DFT results

## As2 Ni4 Sm1 [#136], (210) facet, spin polarisation off
r2SCAN results
E_surf: 1.46 J/m2

## O13 Ti8 [#2]
r2SCAN+U+rVV10 results
net spin moment: 0.29 Bohr magnetons per atom

## Ga3 Ni1 Zr2 [#8]
isotropic Eliashberg theory in r2SCAN results
superconducting critical temperature Tc from the isotropic Eliashberg equations: 0.1 K

## Ca1 O8 Zn7 [#156]
r2SCAN results
r2SCAN Boltzmann-transport lattice thermal conductivity κl along the best-conducting direction at room temperature: 13.91 W/m-K

## hexagonal Laves phase TaFe2
r2SCAN results
net spin moment: 1.43 Bohr magnetons per atom

## Rh1 Sb5 Zr10 [#97]
r2SCAN results
D_calc: 7.76 g/cm³
energy above the convex hull of competing phases: 11 meV/atom
atomisation energy per atom: 5.47 eV per atom
DOS at EF: 0.65 per eV per atom

## As1 Ca1 [#189]
r2SCAN results
net spin moment: 0.00 Bohr magnetons per atom

## Ag2 Al1 In1 O4 [#164]
HSE06 results
calculated energy gap: 2.08 eV

## Ga1 O3 Si1 [#162]
r2SCANh results
calculated direct gap Eg^dir: 5.46 eV
D_calc: 4.27 g/cm³
energy above the convex hull of competing phases: 56 meV/atom

## Ge1 O3 Sr1 [#2]
r2SCAN results
remark: without LO-TO splitting
top zone-centre optical mode: 815 1/cm

## Al1 B6 Nb2 [#191], (0001) facet
r2SCAN+rVV10 results
electron work function: 4.81 eV

## Na3Sn4S8 [C2/m]
r2SCAN+rVV10 results
formation energy per atom: -0.77 eV per atom

## Cd2 Mg1 Se4 Zn1 [#82]
r2SCAN+rVV10 results
D_calc: 5.00 g/cm³
energy above the convex hull of competing phases: 12 meV/atom
atomisation energy per atom: 3.05 eV per atom

## N4 Ti1 Zr3 [#221]
r2SCAN results
transport spin polarization (negative if minority spins dominate): 0.00 %
lowest Drude plasma frequency in any crystal direction: 5.95 eV
maximum plasma frequency over all directions: 5.95 eV
ρλ product: 9.1 10⁻¹⁶ Ω m²
resistivity × electron MFP, best axis: 9.1 10⁻¹⁶ Ω m²
(ρλ)_max (worst axis): 9.1 10⁻¹⁶ Ω m²

## K2 Sb3 Te6 [#12]
r2SCAN results
r2SCAN plasma frequency: 1.93 eV
r2SCAN resistivity of a square wire of width 8 nm at room temperature: 101.0 μΩ-cm
phonon-limited resistivity at 77 K from the Ziman formula (r2SCAN): 22.93 μΩ-cm
Drude momentum relaxation time at room temperature calculated with r²SCAN: 12.8 fs
phonon-limited temperature coefficient of resistivity α (r2SCAN, 300 K): 0.341 % per K
ratio of the largest to the smallest principal resistivity calculated with r2SCAN: 17.16

## Ca2 O8 V3 [#12]
harmonic phonons in HSE06 (with PBEsol+U's Born charges) results
1D u_rms (O, 298 K, HSE06): 0.082 Å
average vibrational frequency of oxygen atoms with the HSE06 hybrid functional: 448 1/cm